{"formula": "aminated monoclinic HfO2(001) with 3.8 bridging NH2 and 3.8 bridging OH per nm²", "case": "recoil ejection of O from the surface, kick along the outward normal to the O atom, which has 3 O-Hf bonds to the surface and lies 2.63 Å below the highest atom, 1.06 nm² cell at 0 K", "xc": "r²SCAN molecular dynamics", "remark": "not checked against measurements", "energy threshold for recoil-induced ejection (E_thr) [eV]": 12.1, "Eth(recoil)/E_removal(frozen atoms)": 1.22}
{"formula": "O vacancy filled by one H in amorphous In-Sn-Zn oxide, In:Sn:Zn atomic ratio 1:1:1", "case": "mean over sites, Fermi level at the conduction band minimum, against ½O2 and ½H2", "xc": "r²SCAN", "remark": "a learned potential made the glass; not checked against measurements; some of its traps are shallow in r2SCAN, and may ionise in a larger cell; at some sites another trap is over 1 eV lower", "formation energy at charge -1 [eV]": 5.08}
{"formula": "Si", "case": "C(Si)-Na(i) pair, net spin 0 μB at charge +1 and 1 μB at charge 0", "xc": "DD-r²SCAN", "remark": "one charge is never the lowest (negative U); the pair isn't bound at some charges", "(+1/0) CTL above the VBM [eV]": 0.94, "(+1/0) CTL below the CBM [eV]": 0.20}
{"formula": "C", "sg": "Fd-3m", "case": "Si on C's site next to a vacancy of C, charge -1, spin 1/2, about C2h symmetry, nucleus: C with 4 C at 1.52 to 1.56 Å, 1.52 Å from the atom with the most spin, mean of 4 alike", "xc": "DD-PBE0 on HSE06 geometries", "A_iso(¹³C) [MHz]": -4.56, "dipolar ¹³C hyperfine coupling constant T (A∥ = a_iso + 2T) [MHz]": 1.95, "N↑ − N↓ in the atom's Voronoi cell [electrons]": 0.009}
{"formula": "cubic ZnCu", "sg": "Pm-3m", "case": "in tension along [111], other stresses relaxed", "xc": "RPBE", "true stress at 1% tensile strain [GPa]": 1.91, "true stress at 2.5% tensile strain [GPa]": 4.24}
{"formula": "Cl loss from SiCl4* to give SiCl3* and Cl* on the Si-terminated (10-12) facet of NbSi2 already carrying 13.7 Si adatoms per nm²", "case": "1.53 nm² cell", "xc": "harmonic transition-state theory on rev-vdW-DF2", "remark": "this method missed its lab check on clean surfaces' barriers; the layer has a lower arrangement that the search missed; may be too fast, as any rise to the separated fragments isn't counted", "log10(k1/s⁻¹), forward step, T = 200 °C": 8.4, "log10(k1/s⁻¹), forward step, T = 300 °C": 9.1, "log10(k1/s⁻¹), forward step, T = 400 °C": 9.5, "log10 of the reactive sticking coefficient at 300 °C": -3.0}
{"formula": "alpha-Al2O3", "case": "vanadium substitutional on Al, charge +2, no free-carrier scattering, 1e20 defects/cm³, averaged over directions", "xc": "r²SCAN + T-matrix and Boltzmann transport", "remark": "this method missed its lab check on dopants that give free carriers; the defect's scattering is probably a little low", "lattice thermal conductivity at 300 K with defect scattering from force-constant changes only [W/m·K]": 34.5}
{"formula": "Ge(100)-2×1 surface saturated with H–Ge–Ge–OH dimers, all oriented the same way within a row", "case": "C atom (in C11H24HfN3; bonded to H, 2 C and Hf; one of 5 alike) of reacted HfCp(NMe2)3 (turned into C11H24HfN3 (with H from the slab, on O)), coverage 0.78 per nm²", "xc": "r²SCAN ΔSCF on r²SCAN+rVV10 geometries", "remark": "not checked against measurements; other products may be lower", "C 1s binding energy shift relative to C bonded to H, 2 C and Hf in gas-phase HfCp(NMe2)3 [eV]": -0.72, "initial-state part of the C 1s shift (relative to C bonded to H, 2 C and Hf in gaseous HfCp(NMe2)3) [eV]": 0.41, "final-state (screening) contribution to the C 1s core-level binding-energy shift relative to C bonded to H, 2 C and Hf in gaseous HfCp(NMe2)3 [eV]": -1.13}